ZrNbRu2Si2 (space group Pm), biaxial ε∥ = +2%, (010) plane
functional: r2SCAN
unit cell dimension a: 6.680 Å
b-axis lattice constant: 3.659 Å
lattice parameter c: 11.40 Å
ρ_calc: 7.907 g cm⁻³
mean distance to the closest neighbouring atom: 2.546 Å
shortest Si nearest-neighbour distance: 2.393 Å

MgZn2O3 (space group P3m1), at 2 gigapascals
functional: PBE
unit cell dimension a: 3.254 Å
lattice parameter c: 7.928 Å
ρ_calc: 4.639 g cm⁻³
mean distance to the closest neighbouring atom: 1.985 Å
shortest O nearest-neighbour distance: 1.977 Å
longest O–neighbour distance in the first coordination sphere: 1.998 Å

Hf3W5N8 (space group Pmm2)
functional: r²SCAN+SOC
calculated bandgap energy: 0.00 eV

Sr2BN2Br (space group R-3m), biaxial ε∥ = -2%, (0001) plane
functional: PET-OMat-S (machine-learned potential)
E(ε) − E(0): 5.266 meV atom⁻¹
mean in-plane stress (negative in compression): -1.924 GPa